According to RPBE//r2SCAN+rVV10, the reaction SiHCl3(g) → SiCl3* + H* (dissociative adsorption) at two neighbouring rebonded atoms at a step's foot (bare Si and bare Si) on clean stepped Si(001)-2×1 with rebonded SB steps (4.73 nm² supercell) (remark: r2SCAN+rVV10 missed its lab check on barriers; a structure isn't fully relaxed; its electronic state is in doubt; the steps were kept buckled, though a level form with spins is lower in some methods) has an activation barrier (from the adsorbed state) of 0.17 eV, a transition-state energy (relative to the separated reactants) of 0.39 eV, a reverse barrier of 2.07 eV and an overall barrier (largest rise from any state to a later one) of 0.39 eV.
At the HSE06 on r2SCAN geometries level, a Ga atom (bonded to 5 O at 1.87 to 2.07 Å) in amorphous InGaZnO4 (cooled at 3 K/ps) (defect-free, quenched sample 4) (remark: such values missed their lab check; a learned potential made the glass) shows a quadrupole coupling C_Q of ⁷¹Ga of 8.3 MHz.